DFT results

Q: What does r²SCAN give for Bi3O7Pd (No. 20)?
A: The plasma frequency ωp is 1.32 eV, the rms Fermi velocity ⟨v_F²⟩^(1/2) is 1.47 ×10⁵ m/s, the ρ·λ is 44.9 ×10⁻¹⁶ Ω m², the minimum plasma frequency is 1.02 eV, the Drude plasma energy (maximum over directions) is 1.72 eV and the ρλ along the most favorable axis is 28.1 ×10⁻¹⁶ Ω m².

Task: estimate the r²SCAN result for AgAuPd (No. 5).
Answer: plasma frequency ωp 6.12 eV, rms Fermi velocity ⟨v_F²⟩^(1/2) 8.84 ×10⁵ m/s, ρ·λ 12.0 ×10⁻¹⁶ Ω m², minimum plasma frequency 5.94 eV, Drude plasma energy (maximum over directions) 6.31 eV and ρλ along the most favorable axis 11.3 ×10⁻¹⁶ Ω m²

Q: What does r²SCAN give for InY6Zn5 (No. 71)?
A: The plasma frequency ωp is 3.23 eV, the rms Fermi velocity ⟨v_F²⟩^(1/2) is 3.33 ×10⁵ m/s, the ρ·λ is 17.4 ×10⁻¹⁶ Ω m², the minimum plasma frequency is 3.14 eV, the Drude plasma energy (maximum over directions) is 3.39 eV and the ρλ along the most favorable axis is 15.9 ×10⁻¹⁶ Ω m².

Q: What does r²SCAN give for Co9YZr2 (No. 166)?
A: The plasma frequency ωp is 2.67 eV, the rms Fermi velocity ⟨v_F²⟩^(1/2) is 1.88 ×10⁵ m/s, the ρ·λ is 17.0 ×10⁻¹⁶ Ω m², the minimum plasma frequency is 2.66 eV, the Drude plasma energy (maximum over directions) is 2.68 eV and the ρλ along the most favorable axis is 16.7 ×10⁻¹⁶ Ω m².

Q: What does r²SCAN give for Au6Cu5Si (No. 71)?
A: The plasma frequency ωp is 6.76 eV, the rms Fermi velocity ⟨v_F²⟩^(1/2) is 9.53 ×10⁵ m/s, the ρ·λ is 10.6 ×10⁻¹⁶ Ω m², the minimum plasma frequency is 6.29 eV, the Drude plasma energy (maximum over directions) is 7.02 eV and the ρλ along the most favorable axis is 9.85 ×10⁻¹⁶ Ω m².

Task: estimate the r²SCAN result for Au2Zn (No. 194).
Answer: plasma frequency ωp 8.43 eV, rms Fermi velocity ⟨v_F²⟩^(1/2) 13.0 ×10⁵ m/s, ρ·λ 9.17 ×10⁻¹⁶ Ω m², minimum plasma frequency 7.92 eV, Drude plasma energy (maximum over directions) 8.68 eV and ρλ along the most favorable axis 8.88 ×10⁻¹⁶ Ω m²

Q: What does r²SCAN give for CFe5Si (No. 36)?
A: The plasma frequency ωp is 2.23 eV, the rms Fermi velocity ⟨v_F²⟩^(1/2) is 2.06 ×10⁵ m/s, the ρ·λ is 23.9 ×10⁻¹⁶ Ω m², the minimum plasma frequency is 1.89 eV, the Drude plasma energy (maximum over directions) is 2.65 eV and the ρλ along the most favorable axis is 16.6 ×10⁻¹⁶ Ω m².

Task: estimate the r²SCAN result for B2O6Ra2Yb (No. 12).
Answer: plasma frequency ωp 0.58 eV, rms Fermi velocity ⟨v_F²⟩^(1/2) 1.63 ×10⁵ m/s, ρ·λ 523 ×10⁻¹⁶ Ω m², minimum plasma frequency 0.52 eV, Drude plasma energy (maximum over directions) 0.69 eV and ρλ along the most favorable axis 430 ×10⁻¹⁶ Ω m²